Crystal; Symmetry; Case; Functional; Result
trigonal Ga2NP; #156; -; revPBE+D3(BJ); average DOS within approximately ±0.2 eV of the Fermi level 0.083 states/eV per atom
hcp aluminum; #194; -; AM05; "average DOS within approximately ±0.2 eV of the Fermi level 0.407 states/eV per atom; average Fermi velocity 15.06 10⁵ m/s"
tetragonal Sr2MnCoO6; #123; uniaxial strain ε = -2% along [110]; PBEsol; "average DOS within approximately ±0.2 eV of the Fermi level 0.623 states/eV per atom; spin polarization P close to the Fermi level 2.60 %; highest spin moment of any atom 2.179 μ_B; E(ε) − E(0) 2.863 meV/atom; stress along the uniaxial loading direction (positive for tension) -4.142 GPa"
tetragonal FeNiAgPb; #99; -; LDA; "average DOS within approximately ±0.2 eV of the Fermi level 1.014 states/eV per atom; average Fermi velocity 2.674 10⁵ m/s; spin polarization P close to the Fermi level -65.68 %; highest spin moment of any atom 2.910 μ_B"
cubic Sr2ZrFeO6; #225; +1.6% axial strain along [110] at fixed cross-section; PBE; "average DOS within approximately ±0.2 eV of the Fermi level 0.372 states/eV per atom; spin polarization P close to the Fermi level -99.91 %; highest spin moment of any atom 1.611 μ_B; E(ε) − E(0) 2.686 meV/atom; stress along the uniaxial loading direction (positive for tension) 4.275 GPa"
orthorhombic In3AlNSb3; #25; -; SCAN; average DOS within approximately ±0.2 eV of the Fermi level 0.175 states/eV per atom
hexagonal MoIr; #187; -; PBEsol+SOC; "average DOS within approximately ±0.2 eV of the Fermi level 0.767 states/eV per atom; average Fermi velocity 5.718 10⁵ m/s"
tetragonal VWO5; #107; -; PBE; average DOS within approximately ±0.2 eV of the Fermi level 0.333 states/eV per atom